Calculations on NpCuSe2 (space group No. 14) with LDA+SOC yield a net magnetic moment of 0.9 μB per atom. Calculations on TiTa4Fe5 (space group No. 123) (+2.4% biaxial strain in the (001) plane, other dimensions held) with DFT-PBEsol yield a largest spin moment on one atom of 1.197 μB and a mean in-plane stress, positive in tension of 11.03 GPa. With DFT-HSE06, we obtain for MnInSi (space group No. 62) a calculated band gap of 1.2 eV. Calculations on RuCoSi (space group No. 129) (-1.5% biaxial strain in the (001) plane) with DFT-r2SCAN yield a density of states within about 0.2 eV of the Fermi level of 0.720 states/eV per atom, a spin polarisation near the Fermi level of -5.66 % and a largest spin moment on one atom of 1.036 μB. With PET-OMat-S (machine-learned potential), we obtain for Nb3CrAl2C2 (space group No. 156) a volume of 14 Å³ per atom. With MACE-MPA-0 (machine-learned potential), we obtain for YTi2Al4 (space group I4/mmm) a formation energy of -0.4 eV per atom. Calculations on YAg2Pb2 (space group No. 139) with DFT-PBEsol yield a density of states within about 0.2 eV of the Fermi level of 0.353 states/eV per atom, a shear modulus (Hill average) of 11.23 GPa, a Young's modulus (Hill average) of 31.90 GPa, an elastic constant C11 of 72.50 GPa, an elastic constant C12 of 62.19 GPa and an elastic constant C13 of 59.43 GPa. Calculations on Pb5SSe2Te2 (space group No. 160) with GFN1-xTB (tight binding) yield a volume of 27 Å³ per atom. With PET-OMat-S (machine-learned potential), we obtain for AlPt2Cu5 (space group No. 12) a bulk modulus of 159 GPa. Calculations on Re2AlGaSi2 (space group No. 51) with HSEsol (remark: doubtful: it includes the strain energy of another functional's geometry) yield an energy relative to the P4mm order of 5.774 meV/atom. With DFT-PBEsol, we obtain for Mo2RhCo5 (space group Amm2) a volume of 12 Å³ per atom. With DFT-HSE06, we obtain for Ti6C3N (space group No. 5) (on the lattice of Zr6C3N) a density of states within about 0.2 eV of the Fermi level of 0.468 states/eV per atom. With DFT-HSE06, we obtain for hexagonal USi2 (+2% biaxial strain in the (10-10) plane) a calculated band gap of 0.0 eV. With r2SCAN+D3(BJ), we obtain for CAl4Cl6O (space group No. 160) a formation energy of -1.1 eV per atom. With r2SCAN+rVV10, we obtain for Zr6PtSn (space group Pm-3) a volume of 21 Å³ per atom. With MN15-L, we obtain for Sc2AuGa3 (space group No. 156) a density of states within about 0.2 eV of the Fermi level of 0.261 states/eV per atom.